Calculated properties

HSE06+D3(BJ) run on MoSe2Te2V in P-6m2, Ta dopant on a vanadium site (Ta_{V}), 1 in 4 finished: net spin magnetic moment per cell = 4.051 Bohr magnetons, largest local spin magnetic moment μ_spin = 1.579 Bohr magnetons
DFT-PBEsol run on As2CsKP in Fmmm, S dopant on an As site (S_{As}), 1 in 12 (remark: doubtful: the moment doesn't fit the electron count, so bands are partly filled on this k-mesh) finished: net spin magnetic moment per cell = 0.778 Bohr magnetons, largest local spin magnetic moment μ_spin = 0.078 Bohr magnetons
DFT-r2SCAN run on Cl6K2MnNa in I4/m, Cs dopant on a K site (Cs_{K}), 1 in 6 finished: net spin magnetic moment per cell = 12 Bohr magnetons, largest local spin magnetic moment μ_spin = 3.752 Bohr magnetons
DFT-r2SCAN run on S4SnTe, Ta dopant on a Sn site (Ta_{Sn}) in a sheet, 1 in 12 finished: net spin magnetic moment per cell = 1 Bohr magnetons, largest local spin magnetic moment μ_spin = 0.301 Bohr magnetons
vdW-DF-C09 run on ZnIn2S4 in P63mc, neutral In vacancy (4-fold site), 42-atom cell (remark: doubtful: the moment doesn't fit the electron count, so bands are partly filled on this k-mesh) finished: net spin magnetic moment per cell = 1.862 Bohr magnetons, largest local spin magnetic moment μ_spin = 0.356 Bohr magnetons
DFT-r2SCAN run on Ba5O14V5 in P-3m1, Br dopant on an O site (Br_{O}) (2-fold site), 1 in 14 finished: net spin magnetic moment per cell = 8 Bohr magnetons, largest local spin magnetic moment μ_spin = 1.894 Bohr magnetons
DFT-PBEsol run on CaO4Ru in I41, neutral Ca vacancy (V_{Ca}), 24-atom cell (remark: doubtful) finished: net spin magnetic moment per cell = 0.226 Bohr magnetons, largest local spin magnetic moment μ_spin = 0.597 Bohr magnetons
DFT-r2SCAN run on CrRbSe2 in P-3m1, I dopant on a Se site (I_{Se}), 1 in 18 finished: net spin magnetic moment per cell = 28 Bohr magnetons, largest local spin magnetic moment μ_spin = 3.438 Bohr magnetons
DFT-r2SCAN run on AsCsH in C2/m, Si dopant on an As site (Si_{As}), 1 in 12 finished: net spin magnetic moment per cell = 1 Bohr magnetons, largest local spin magnetic moment μ_spin = 0.061 Bohr magnetons
r2SCAN+D3(BJ) run on Tl2Au4S3 in Pmmn, neutral S-on-Au antisite (site 1 of 2), 36-atom cell finished: net spin magnetic moment per cell = 1 Bohr magnetons, largest local spin magnetic moment μ_spin = 0.248 Bohr magnetons
PBEsol+SOC run on monoclinic LaTaO4 in P21/c, K substituting for La, 1 in 4 (remark: doubtful: the moment doesn't fit the electron count, so bands are partly filled on this k-mesh) finished: net spin magnetic moment per cell = 0.991 Bohr magnetons, largest local spin magnetic moment μ_spin = 0.475 Bohr magnetons, highest atom-resolved orbital moment mL in absolute value = 0.004 Bohr magnetons
DFT-HSE06 run on stannite Cu2SiTe4Zn, Ti dopant on a Zn site (Ti_{Zn}), 1 in 5 finished: net spin magnetic moment per cell = 2 Bohr magnetons, largest local spin magnetic moment μ_spin = 1.561 Bohr magnetons
DFT-r2SCAN run on Cu2Se4SnZn in I-42m, Rh dopant on a Cu site (Rh_{Cu}), 10% Rh finished: net spin magnetic moment per cell = 2.074 Bohr magnetons, largest local spin magnetic moment μ_spin = 1.214 Bohr magnetons
DFT-r2SCAN run on Mo2SSe2Te, Sb dopant on a Te site (Sb_{Te}) in a sheet, 12.5% Sb finished: net spin magnetic moment per cell = 1 Bohr magnetons, largest local spin magnetic moment μ_spin = 0.260 Bohr magnetons
SOGGA run on Cd3Se4Te4Zn5 in Cm, Au dopant on a Cd site (Au_{Cd}) (site 1 of 3), 1 in 9 (remark: doubtful) finished: net spin magnetic moment per cell = 0.497 Bohr magnetons, largest local spin magnetic moment μ_spin = 0.066 Bohr magnetons
DFT (LDA) run on CaSiSr in P31m, neutral N interstitial defect (N_{i}), 27-atom cell (remark: doubtful) finished: net spin magnetic moment per cell = 0.233 Bohr magnetons, largest local spin magnetic moment μ_spin = 0.009 Bohr magnetons
TASK run on C6CoCs2LiN6 in Fm-3m, neutral N antisite on the C site (N_{C}), 32-atom cell finished: net spin magnetic moment per cell = 0.998 Bohr magnetons, largest local spin magnetic moment μ_spin = 0.777 Bohr magnetons
DFT-PBEsol run on Al4O7V in Cmcm, Nb dopant on a vanadium site (Nb_{V}), 1 in 4 finished: net spin magnetic moment per cell = 11.97 Bohr magnetons, largest local spin magnetic moment μ_spin = 2.285 Bohr magnetons
WC run on Cu2F2SSeSr2 in P4mm, neutral Cu antisite on the Se site (Cu_{Se}), 32-atom cell (remark: doubtful) finished: net spin magnetic moment per cell = 1 Bohr magnetons
DFT-PBEsol run on Ba3In2O9W in P-3m1, neutral In antisite on the Ba site (In_{Ba}) (site 2 of 2), 45-atom cell finished: net spin magnetic moment per cell = 1 Bohr magnetons, largest local spin magnetic moment μ_spin = 0.190 Bohr magnetons
DFT-r2SCAN run on Fr3K2AgSb2 in R-3m, neutral Sb-on-Ag antisite, 32-atom cell finished: net spin magnetic moment per cell = 2 Bohr magnetons, largest local spin magnetic moment μ_spin = 0.245 Bohr magnetons
r2SCAN+D3(BJ) run on CuC2N3 in Cmcm, Ir substituting for Cu, 16.7% Ir finished: net spin magnetic moment per cell = 2 Bohr magnetons, largest local spin magnetic moment μ_spin = 0.914 Bohr magnetons
DFT-PBEsol run on α-O2Pb, In dopant on a Pb site (In_{Pb}), 1 in 8 finished: net spin magnetic moment per cell = 1.074 Bohr magnetons, largest local spin magnetic moment μ_spin = 0.149 Bohr magnetons
LDA+U run on F6MnNi in R-3, neutral Mn antisite on the Ni site (Mn_{Ni}), 32-atom cell finished: net spin magnetic moment per cell = 23 Bohr magnetons, largest local spin magnetic moment μ_spin = 4.208 Bohr magnetons
DFT-r2SCAN run on alpha-Ga4GeO8, P dopant on an O site (P_{O}) (next to 1 Ga and 2 Ge), 1 in 24 finished: net spin magnetic moment per cell = 1 Bohr magnetons, largest local spin magnetic moment μ_spin = 0.442 Bohr magnetons
rVV10 run on RuSn in Pm-3m, neutral H interstitial defect (H_{i}), 32-atom cell (remark: doubtful: the moment doesn't fit the electron count, so bands are partly filled on this k-mesh) finished: net spin magnetic moment per cell = 0.878 Bohr magnetons, largest local spin magnetic moment μ_spin = 0.112 Bohr magnetons
DFT-PBEsol run on MnRb2Se2 in Ibam, Na dopant on a Rb site (Na_{Rb}), 1 in 12 (remark: not the ground state) finished: net spin magnetic moment per cell = 30 Bohr magnetons, largest local spin magnetic moment μ_spin = 4.231 Bohr magnetons
r2SCAN-L run on Be2F8K2Sr in R-3m, Ga dopant on a Be site (Ga_{Be}), 1 in 8 finished: net spin magnetic moment per cell = 1 Bohr magnetons
DFT-HSE06 run on K2CuPbN6O12 in Fmmm, neutral Cu interstitial, 44-atom cell finished: net spin magnetic moment per cell = 1 Bohr magnetons
DFT-r2SCAN run on Ga2S2Te in I41md, P dopant on a S site (P_{S}), 1 in 12 (remark: doubtful) finished: net spin magnetic moment per cell = 0.333 Bohr magnetons, largest local spin magnetic moment μ_spin = 0.071 Bohr magnetons
PBEsol+U run on CrMgO4 in C2/m, neutral Mg vacancy (V_{Mg}) (site 2 of 2), 24-atom cell finished: net spin magnetic moment per cell = 2 Bohr magnetons, largest local spin magnetic moment μ_spin = 0.582 Bohr magnetons
DFT-PBEsol run on KLaNaNbO5 in P4/nmm, Hf dopant on a Nb site (Hf_{Nb}), 1 in 4 finished: net spin magnetic moment per cell = 1 Bohr magnetons, largest local spin magnetic moment μ_spin = 0.095 Bohr magnetons